Simulation summary

DFT-r2SCAN predicts that scandium(III) telluride (P21/m, no. 11) has a CBM effective mass of 0.64 m_0.
DFT-PBEsol predicts that Li2TlGaTe4 (I-4) (remark: doubtful) has a CBM effective mass of 0.44 m_0.
v2-sregTM predicts that Gd3RbK2S6 (gadolinium rubidium potassium sulfide) (C2/m, no. 12) (remark: doubtful) has a CBM effective mass of 0.52 m_0.
DFT-PBEsol predicts that KRhO2 (potassium rhodium oxide) (Fd-3m, no. 227) has a CBM effective mass of 1.59 m_0.
SCAN gives ScTaO4 (I-4m2) a CBM effective mass of 0.52 m_0.
DFT (LDA) predicts that Lu4S4TeSe (C2/m) has a CBM effective mass of 0.34 m_0.
DFT-r2SCAN gives Mg3Cd2ZnSe6 (magnesium cadmium zinc selenide) (P3m1, no. 156) a CBM effective mass of 0.17 m_0.
HISS predicts that CdHgSSe (P3m1, no. 156) has a CBM effective mass of 0.10 m_0.